Task: estimate the DFT (PBEsol) result for the (010) surface plane of orthorhombic Co₅Cr (space group Amm2, no. 38) (3.7 Å thick) (remark: doubtful).
Answer: mean distance to the nearest neighbour 2.324 Å, distance between the film's outermost nuclei 2.365 Å and shortest distance between two atoms 2.135 Å

Q: What does DFT (r2SCAN) give for the (0001) surface of CaIrO3 (space group R-3) (19.4 Å film)?
A: The mean distance to the nearest neighbour is 2.058 Å, the distance between the film's outermost nuclei is 17.09 Å and the shortest distance between two atoms is 1.966 Å.

Task: estimate the DFT (r2SCAN) result for the (100) surface of ScAg8 (space group I4/mmm) (8.6 Å film).
Answer: mean distance to the nearest neighbour 2.857 Å, distance between the film's outermost nuclei 7.191 Å and shortest distance between two atoms 2.829 Å

Task: estimate the DFT (r2SCAN) result for the (100) surface plane of monoclinic Ta₄CS₅ (space group C2/m, no. 12) (7.3 Å thick).
Answer: mean distance to the nearest neighbour 2.303 Å, distance between the film's outermost nuclei 5.037 Å and shortest distance between two atoms 2.041 Å

Task: estimate the DFT (r2SCAN) result for the (110) surface plane of orthorhombic platinum digermanide (space group Pnnm, no. 58) (12.7 Å thick).
Answer: mean distance to the nearest neighbour 2.502 Å, distance between the film's outermost nuclei 11.03 Å and shortest distance between two atoms 2.455 Å

Q: What does DFT (PBEsol) give for the (010) surface plane of orthorhombic Pt₃Fe₂ (space group Fdd2, no. 43) (12.9 Å thick) (remark: doubtful: the cells may differ in a second way, such as a distortion that only some of them made, so their differences needn't come from the stated change)?
A: The mean distance to the nearest neighbour is 2.555 Å, the distance between the film's outermost nuclei is 11.73 Å and the shortest distance between two atoms is 2.508 Å.

Q: What does DFT (PBEsol) give for the (112̄0) surface plane of rhombohedral nickel trifluoride (space group R3̄, no. 148) (7.2 Å thick)?
A: The mean distance to the nearest neighbour is 1.797 Å, the distance between the film's outermost nuclei is 6.945 Å and the shortest distance between two atoms is 1.721 Å.

Task: estimate the DFT (r2SCAN) result for the (110) surface of YAgCuIn (space group F-43m) (7.1 Å film).
Answer: mean distance to the nearest neighbour 2.845 Å, distance between the film's outermost nuclei 5.435 Å and shortest distance between two atoms 2.832 Å